DFT results

r²SCAN, harmonic gives cesium magnesium bromide [P6₃/mmc] a lowest optical phonon at Γ (negative if imaginary) by r2SCAN of 32 cm⁻¹, a highest phonon at Γ without the LO shift by r2SCAN of 326 cm⁻¹, a lowest phonon among the waves that double the cell (negative if imaginary) by r2SCAN of 13 cm⁻¹, a most imaginary phonon (negative, or 0 if there is none) by r2SCAN of 0 cm⁻¹, a top of the phonon spectrum by r2SCAN of 326 cm⁻¹ and a mean phonon frequency by r2SCAN of 109 cm⁻¹.

optB86b-vdW gives Ge₅Te₄Br₂ [Cm] a formation energy of -0.20 eV per atom.

DFT (r2SCAN) gives YPd2In [Fm-3m] a volume of 19.2 Å³ per atom.

hybrid DFT (HSE06) gives CaZnH4 [I-42m] a calculated band gap of 4.14 eV.

hybrid DFT (HSE06) gives TlLaSe₂ [R3̄m] a calculated band gap of 2.20 eV.

DFT (r2SCAN) predicts that CaLa₃Si₄ [Amm2] has a net magnetic moment of 0.00 μB per atom.

rev-vdW-DF2 gives Lu₂NBr₂ [P3̄m1] a net magnetic moment of 0.00 μB per atom.

r²SCAN, from the optical spectrum gives CaPd₃B [Pm3̄m] a plasma energy of the free electrons of 3.98 eV.